Calculated properties

| compound | space group | system | method | electron work function [eV] |
|---|---|---|---|---|
| ZrCuSn | P6_3mc | (11-20)-oriented surface, 8.8-Å-thick slab | r2SCAN+D3(BJ)-ATM | 4.30 |